{"formula": "potassium mercury selenide K₂HgSe₂", "sg": "C2/m, monoclinic", "xc": "PET-OMat-S (machine-learned potential)", "G_Hill [GPa]": 5.00, "polycrystalline Young's modulus (Hill) [GPa]": 13.14, "polycrystalline Poisson's ratio ν (Hill average)": 0.315, "polycrystalline longitudinal sound velocity [km s⁻¹]": 2.249, "polycrystalline transverse sound velocity [km s⁻¹]": 1.168, "elastic-constant Debye temperature T_D [K]": 114.2}
{"formula": "manganese tungsten boride MnWB", "sg": "P4/mbm, tetragonal", "xc": "MACE-MPA-0 (machine-learned potential)", "G_Hill [GPa]": 124.8, "polycrystalline Young's modulus (Hill) [GPa]": 315.8, "elastic stiffness constant C11 [GPa]": 381.3, "elastic stiffness constant C12 [GPa]": 141.1, "elastic stiffness constant C13 [GPa]": 148.1, "elastic stiffness constant C33 [GPa]": 381.8}
{"formula": "HfTi3Si2Ge2", "sg": "Pm", "xc": "PET-MAD-S 1.6 (machine-learned potential)", "G_Hill [GPa]": 81.08, "polycrystalline Young's modulus (Hill) [GPa]": 201.5, "polycrystalline Poisson's ratio ν (Hill average)": 0.243, "polycrystalline longitudinal sound velocity [km s⁻¹]": 5.921, "polycrystalline transverse sound velocity [km s⁻¹]": 3.451, "elastic-constant Debye temperature T_D [K]": 452.7}
{"formula": "intermetallic FePt₃Pd₁₂", "sg": "P4/mmm, tetragonal", "xc": "MACE-MPA-0 (machine-learned potential)", "G_Hill [GPa]": 61.50, "polycrystalline Young's modulus (Hill) [GPa]": 165.2, "elastic stiffness constant C11 [GPa]": 220.4, "elastic stiffness constant C12 [GPa]": 155.1, "elastic stiffness constant C13 [GPa]": 152.2, "elastic stiffness constant C33 [GPa]": 223.7}
{"formula": "ordered ZnS₀.₂₅Se₀.₂₅Te₀.₅", "sg": "P4̄m2, tetragonal", "xc": "PBEsol", "G_Hill [GPa]": 26.79, "polycrystalline Young's modulus (Hill) [GPa]": 69.80, "elastic stiffness constant C11 [GPa]": 103.1, "elastic stiffness constant C12 [GPa]": 27.63, "elastic stiffness constant C13 [GPa]": 47.32}
{"formula": "intermetallic BaCa₂Ag₂Ga₂", "sg": "R3̄m, rhombohedral", "xc": "PET-OMat-S (machine-learned potential)", "G_Hill [GPa]": 14.03, "polycrystalline Young's modulus (Hill) [GPa]": 36.57, "elastic stiffness constant C11 [GPa]": 61.25, "elastic stiffness constant C12 [GPa]": 34.87, "elastic stiffness constant C13 [GPa]": 17.64, "elastic stiffness constant C33 [GPa]": 34.98}
{"formula": "La3Zn2Ga4", "sg": "C2/m", "xc": "SevenNet-0 (machine-learned potential)", "G_Hill [GPa]": 12.94, "polycrystalline Young's modulus (Hill) [GPa]": 36.04, "polycrystalline Poisson's ratio ν (Hill average)": 0.393, "polycrystalline longitudinal sound velocity [km s⁻¹]": 3.403, "polycrystalline transverse sound velocity [km s⁻¹]": 1.428, "elastic-constant Debye temperature T_D [K]": 166.6}
{"formula": "RhTeBr", "sg": "P3m1, trigonal", "xc": "LDA", "G_Hill [GPa]": 17.54, "polycrystalline Young's modulus (Hill) [GPa]": 45.31, "elastic stiffness constant C11 [GPa]": 104.3, "elastic stiffness constant C12 [GPa]": 39.08, "elastic stiffness constant C13 [GPa]": 23.61}
{"formula": "BaSrZn2Si2", "sg": "P-6m2", "xc": "PET-OMAD-S (machine-learned potential)", "G_Hill [GPa]": 35.37, "polycrystalline Young's modulus (Hill) [GPa]": 85.40, "elastic stiffness constant C11 [GPa]": 113.4, "elastic stiffness constant C12 [GPa]": 27.27, "elastic stiffness constant C13 [GPa]": 20.53, "elastic stiffness constant C33 [GPa]": 81.10}
{"formula": "Cd3STe2", "sg": "Imm2", "case": "on the lattice of Hg3STe2", "xc": "PET-OMat-S (machine-learned potential)", "G_Hill [GPa]": 14.96, "polycrystalline Young's modulus (Hill) [GPa]": 39.31, "polycrystalline Poisson's ratio ν (Hill average)": 0.314, "polycrystalline longitudinal sound velocity [km s⁻¹]": 3.262, "polycrystalline transverse sound velocity [km s⁻¹]": 1.699, "elastic-constant Debye temperature T_D [K]": 175.8}
{"formula": "CdZn5Se2Te4", "sg": "P3m1", "xc": "PET-MAD-S 1.6 (machine-learned potential)", "G_Hill [GPa]": 22.48, "polycrystalline Young's modulus (Hill) [GPa]": 58.38, "elastic stiffness constant C11 [GPa]": 78.71, "elastic stiffness constant C12 [GPa]": 33.73, "elastic stiffness constant C13 [GPa]": 27.94, "elastic stiffness constant C33 [GPa]": 98.96}
{"formula": "ordered WS₁.₇₅Te₀.₂₅", "sg": "P3m1, trigonal", "xc": "r²SCAN+D3(BJ)", "G_Hill [GPa]": 43.69, "polycrystalline Young's modulus (Hill) [GPa]": 105.5, "elastic stiffness constant C11 [GPa]": 243.1, "elastic stiffness constant C12 [GPa]": 52.92, "elastic stiffness constant C13 [GPa]": 10.15}
{"formula": "CaIn3", "sg": "Pm-3m", "case": "on the lattice of CaPb3", "xc": "r2SCAN", "G_Hill [GPa]": 12.17, "polycrystalline Young's modulus (Hill) [GPa]": 30.57, "elastic stiffness constant C11 [GPa]": 35.99, "elastic stiffness constant C12 [GPa]": 13.32, "elastic stiffness constant C44 [GPa]": 12.76, "polycrystalline Poisson's ratio ν (Hill average)": 0.256}
{"formula": "ordered Ta₀.₅Nb₀.₅Co₂", "sg": "P6̄m2, hexagonal", "xc": "MACE-MPA-0 (machine-learned potential)", "G_Hill [GPa]": 67.52, "polycrystalline Young's modulus (Hill) [GPa]": 183.5, "highest Γ-point phonon frequency of the simulation cell [1/cm]": 305.4, "relative energy E_rel (reference: P63mc ordering) [meV atom⁻¹]": 1.750, "polycrystalline Poisson's ratio ν (Hill average)": 0.359, "polycrystalline longitudinal sound velocity [km s⁻¹]": 5.280}
{"formula": "barium strontium mercury silicide BaSrHgSi", "sg": "F4̄3m, cubic", "xc": "PET-OMAD-S (machine-learned potential)", "G_Hill [GPa]": 20.84, "polycrystalline Young's modulus (Hill) [GPa]": 51.98, "elastic stiffness constant C11 [GPa]": 60.81, "elastic stiffness constant C12 [GPa]": 20.92, "elastic stiffness constant C44 [GPa]": 21.46, "polycrystalline Poisson's ratio ν (Hill average)": 0.247}
{"formula": "MgB₂Se₄", "sg": "I4/m, tetragonal", "case": "keeping the MgB₂S₄ lattice", "xc": "SevenNet-l3i5 (machine-learned potential)", "G_Hill [GPa]": 22.96, "polycrystalline Young's modulus (Hill) [GPa]": 62.15, "elastic stiffness constant C11 [GPa]": 79.26, "elastic stiffness constant C12 [GPa]": 56.28, "elastic stiffness constant C13 [GPa]": 59.64, "elastic stiffness constant C33 [GPa]": 156.9}
{"formula": "Zr3Pt", "sg": "Cmcm", "xc": "PET-OMat-S (machine-learned potential)", "G_Hill [GPa]": 33.06, "polycrystalline Young's modulus (Hill) [GPa]": 90.44, "polycrystalline Poisson's ratio ν (Hill average)": 0.368, "polycrystalline longitudinal sound velocity [km s⁻¹]": 4.167, "polycrystalline transverse sound velocity [km s⁻¹]": 1.906, "elastic-constant Debye temperature T_D [K]": 230.4}
{"formula": "intermetallic RhAl", "sg": "P2₁3, cubic", "case": "keeping the PdAl lattice", "xc": "PBEsol", "G_Hill [GPa]": 76.77, "polycrystalline Young's modulus (Hill) [GPa]": 198.1, "elastic stiffness constant C11 [GPa]": 254.4, "elastic stiffness constant C12 [GPa]": 109.0, "elastic stiffness constant C44 [GPa]": 79.63, "polycrystalline Poisson's ratio ν (Hill average)": 0.290}
{"formula": "Cd2SeTe", "sg": "P3m1", "xc": "r2SCAN", "G_Hill [GPa]": 14.11, "polycrystalline Young's modulus (Hill) [GPa]": 38.25, "ΔE relative to Pmn21 [meV atom⁻¹]": 9.90, "polycrystalline Poisson's ratio ν (Hill average)": 0.355, "polycrystalline longitudinal sound velocity [km s⁻¹]": 3.352}
{"formula": "V₃Si₅C₈", "sg": "P3m1, trigonal", "xc": "MACE-MPA-0 (machine-learned potential)", "G_Hill [GPa]": 86.94, "polycrystalline Young's modulus (Hill) [GPa]": 224.7, "elastic stiffness constant C11 [GPa]": 330.2, "elastic stiffness constant C12 [GPa]": 128.9, "elastic stiffness constant C13 [GPa]": 107.1, "elastic stiffness constant C33 [GPa]": 284.9}
{"formula": "MnIrNiAl", "sg": "Pmmm", "xc": "PET-OMat-S (machine-learned potential)", "remark": "doubtful: it relaxed to a cell whose proportions differ from the given one's by over 8%", "G_Hill [GPa]": 60.71, "polycrystalline Young's modulus (Hill) [GPa]": 164.5, "polycrystalline Poisson's ratio ν (Hill average)": 0.355, "polycrystalline longitudinal sound velocity [km s⁻¹]": 5.074, "polycrystalline transverse sound velocity [km s⁻¹]": 2.407, "elastic-constant Debye temperature T_D [K]": 341.2}
{"formula": "In6Se5S", "sg": "P3m1", "xc": "PET-OMAD-S+D3(BJ) (machine-learned potential)", "G_Hill [GPa]": 18.65, "polycrystalline Young's modulus (Hill) [GPa]": 47.73, "elastic stiffness constant C11 [GPa]": 72.79, "elastic stiffness constant C12 [GPa]": 25.81, "elastic stiffness constant C13 [GPa]": 19.18, "elastic stiffness constant C33 [GPa]": 55.33}
{"formula": "ordered Hg₀.₅Zn₀.₅Te", "sg": "P6₃mc, hexagonal", "xc": "PBEsol", "G_Hill [GPa]": 16.90, "polycrystalline Young's modulus (Hill) [GPa]": 45.00, "elastic stiffness constant C11 [GPa]": 66.54, "elastic stiffness constant C12 [GPa]": 35.58, "elastic stiffness constant C13 [GPa]": 29.03, "elastic stiffness constant C33 [GPa]": 80.39}
{"formula": "platinum silver palladium silicide Pt₄AgPdSi₂", "sg": "Cm, monoclinic", "xc": "PET-OMAD-S (machine-learned potential)", "G_Hill [GPa]": 46.94, "polycrystalline Young's modulus (Hill) [GPa]": 129.7, "polycrystalline Poisson's ratio ν (Hill average)": 0.381, "polycrystalline longitudinal sound velocity [km s⁻¹]": 4.068, "polycrystalline transverse sound velocity [km s⁻¹]": 1.782, "elastic-constant Debye temperature T_D [K]": 244.2}
{"formula": "gadolinium indium oxide Gd₂InO₂", "sg": "I4/mmm, tetragonal", "xc": "PET-OMat-S (machine-learned potential)", "G_Hill [GPa]": 26.89, "polycrystalline Young's modulus (Hill) [GPa]": 66.72, "elastic stiffness constant C11 [GPa]": 106.3, "elastic stiffness constant C12 [GPa]": 36.22, "elastic stiffness constant C13 [GPa]": 21.80, "elastic stiffness constant C33 [GPa]": 48.06}
{"formula": "intermetallic Ti₄FeRh", "sg": "P4/mmm, tetragonal", "xc": "SevenNet-0 (machine-learned potential)", "G_Hill [GPa]": 33.11, "polycrystalline Young's modulus (Hill) [GPa]": 93.00, "elastic stiffness constant C11 [GPa]": 214.6, "elastic stiffness constant C12 [GPa]": 144.2, "elastic stiffness constant C13 [GPa]": 141.5, "elastic stiffness constant C33 [GPa]": 184.3}
{"formula": "Ta₂VSiC₄", "sg": "P3m1, trigonal", "xc": "PET-OMAD-S (machine-learned potential)", "G_Hill [GPa]": 76.23, "polycrystalline Young's modulus (Hill) [GPa]": 204.0, "elastic stiffness constant C11 [GPa]": 326.6, "elastic stiffness constant C12 [GPa]": 136.4, "elastic stiffness constant C13 [GPa]": 152.4, "elastic stiffness constant C33 [GPa]": 359.5}
{"formula": "ordered Hf₀.₅Zr₀.₅VN₂", "sg": "R3m, rhombohedral", "xc": "PET-OMat-S (machine-learned potential)", "G_Hill [GPa]": 127.1, "polycrystalline Young's modulus (Hill) [GPa]": 323.9, "elastic stiffness constant C11 [GPa]": 390.9, "elastic stiffness constant C12 [GPa]": 154.4, "elastic stiffness constant C13 [GPa]": 165.4, "elastic stiffness constant C33 [GPa]": 402.5}
{"formula": "Li2InGaS4", "sg": "I-42m", "xc": "PET-MAD-S 1.6+D3(BJ) (machine-learned potential)", "G_Hill [GPa]": 22.10, "polycrystalline Young's modulus (Hill) [GPa]": 57.53, "elastic stiffness constant C11 [GPa]": 69.82, "elastic stiffness constant C12 [GPa]": 49.76, "elastic stiffness constant C13 [GPa]": 34.79, "elastic stiffness constant C33 [GPa]": 61.96}
{"formula": "ordered MoS₁.₇₅Te₀.₂₅", "sg": "P3m1, trigonal", "xc": "rVV10", "G_Hill [GPa]": 34.33, "polycrystalline Young's modulus (Hill) [GPa]": 85.29, "elastic stiffness constant C11 [GPa]": 191.6, "elastic stiffness constant C12 [GPa]": 48.81, "elastic stiffness constant C13 [GPa]": 13.76, "elastic stiffness constant C33 [GPa]": 56.81}
{"formula": "strontium aluminum tin oxide SrAl₂SnO₆", "sg": "P4/mmm, tetragonal", "xc": "rigid-ion Morse (force field)", "G_Hill [GPa]": 72.53, "polycrystalline Young's modulus (Hill) [GPa]": 193.7, "elastic stiffness constant C11 [GPa]": 238.9, "elastic stiffness constant C12 [GPa]": 206.3, "elastic stiffness constant C13 [GPa]": 137.7, "elastic stiffness constant C33 [GPa]": 320.4}
{"formula": "Co2Pt3Ni2", "sg": "Cm", "xc": "EAM (force field)", "G_Hill [GPa]": 57.79, "polycrystalline Young's modulus (Hill) [GPa]": 158.6, "polycrystalline Poisson's ratio ν (Hill average)": 0.372, "polycrystalline longitudinal sound velocity [km s⁻¹]": 4.271, "polycrystalline transverse sound velocity [km s⁻¹]": 1.925, "elastic-constant Debye temperature T_D [K]": 278.6}